Computed values

compound & system & theory & remark & B 2p contribution to the orbital occupied by the extra electron in the fragmented anion [%] & ⟨r²⟩^(1/2) of the extra electron's orbital in the dissociated anion [Å] \\
\hline
gaseous BH(NH3) & name: amminehydridoboron & ωB97M-V//ωB97X-D3(BJ) & the ion is at best metastable & 99 & 2.1 \\